## Sn2Ge3 in Cm, Pb_Sn (next to 3 Ge and 1 Sn), 1 in 12
HISS results
density of states within about 0.4 eV of the Fermi energy: 0.025 states/eV per atom

## TaMo4S6Se4 in Cm, P_Se (site 2 of 4), 1 in 8
HISS results
density of states within about 0.4 eV of the Fermi energy: 0.197 states/eV per atom